Computed values

Ba$_2$Mg$_3$Zn (R$\bar{3}$m, no. 166) | r2SCAN | volume-normalized absorption cross section of a small nanosphere in water (400–700 nm) 29 μm²/μm³ | volume-normalized absorption cross section of a small nanosphere in water (700–1350 nm) 5.3 μm²/μm³
Co$_4$BP$_3$ (Pm, no. 6) | r2SCAN | volume-normalized absorption cross section of a small nanosphere in water (400–700 nm) 11 μm²/μm³ | volume-normalized absorption cross section of a small nanosphere in water (700–1350 nm) 3.1 μm²/μm³
La$_3$Cu$_3$Au$_2$ (Cmcm, no. 63) | r2SCAN | volume-normalized absorption cross section of a small nanosphere in water (400–700 nm) 26 μm²/μm³ | volume-normalized absorption cross section of a small nanosphere in water (700–1350 nm) 4.5 μm²/μm³
TaRhP (Pnma) | r2SCAN | volume-normalized absorption cross section of a small nanosphere in water (400–700 nm) 11 μm²/μm³ | volume-normalized absorption cross section of a small nanosphere in water (700–1350 nm) 4.4 μm²/μm³
La4PNSe2 (P2/m) | r²SCAN+rVV10 | volume-normalized absorption cross section of a small nanosphere in water (400–700 nm) 7.8 μm²/μm³ | volume-normalized absorption cross section of a small nanosphere in water (700–1350 nm) 21 μm²/μm³
SrAuZn2Sn (I4mm) | r2SCAN | volume-normalized absorption cross section of a small nanosphere in water (400–700 nm) 16 μm²/μm³ | volume-normalized absorption cross section of a small nanosphere in water (700–1350 nm) 6.1 μm²/μm³
La$_2$HfIn$_9$ (P4/mmm, no. 123) | r2SCAN | volume-normalized absorption cross section of a small nanosphere in water (400–700 nm) 15 μm²/μm³ | volume-normalized absorption cross section of a small nanosphere in water (700–1350 nm) 3.8 μm²/μm³
La$_2$Mg$_4$IrAg (Amm2, no. 38) | r2SCAN | volume-normalized absorption cross section of a small nanosphere in water (400–700 nm) 19 μm²/μm³ | volume-normalized absorption cross section of a small nanosphere in water (700–1350 nm) 5.3 μm²/μm³
Mg2Ag5 (C2/c) | r2SCAN | volume-normalized absorption cross section of a small nanosphere in water (400–700 nm) 19 μm²/μm³ | volume-normalized absorption cross section of a small nanosphere in water (700–1350 nm) 1.2 μm²/μm³
HfPdPtZn (I-4m2) | r2SCAN | volume-normalized absorption cross section of a small nanosphere in water (400–700 nm) 13 μm²/μm³ | volume-normalized absorption cross section of a small nanosphere in water (700–1350 nm) 4.3 μm²/μm³
NiPdPt (Cmcm, no. 63) | r2SCAN | volume-normalized absorption cross section of a small nanosphere in water (400–700 nm) 14 μm²/μm³ | volume-normalized absorption cross section of a small nanosphere in water (700–1350 nm) 2.9 μm²/μm³
PrPtGa (Pnma, no. 62) | r2SCAN | volume-normalized absorption cross section of a small nanosphere in water (400–700 nm) 21 μm²/μm³ | volume-normalized absorption cross section of a small nanosphere in water (700–1350 nm) 5.2 μm²/μm³